formula	symmetry	case	functional	remark	²⁵Mg Fermi contact term a_iso [MHz]	axial component b of the ²⁵Mg hyperfine tensor (A∥ = A_iso + 2b) [MHz]
MgO	Fm-3m	Al on Mg's site next to interstitial H, charge +1, spin 1/2, about Cs symmetry, nucleus: Mg with 1 H at 1.91 Å and 6 O at 2.08 to 2.18 Å, 1.91 Å from the atom with the most spin	r2SCAN on HSE06 geometries	this charge is never the stable one; the isotropic part lacks core polarization	2.92	-0.44
4H-silicon carbide	-	magnesium–oxygen defect pair (Mg_Si–O_i), 4H polytype, charge -1, spin 1/2, on the quasi-cubic site of Si, about Cs symmetry, nucleus: Mg with 1 O at 1.94 Å and 4 C at 2.05 to 2.34 Å, part of the defect, 2.34 Å from the atom with the most spin	DD-PBE0 on HSE06 geometries	the isotropic part lacks core polarization	2.27	-0.34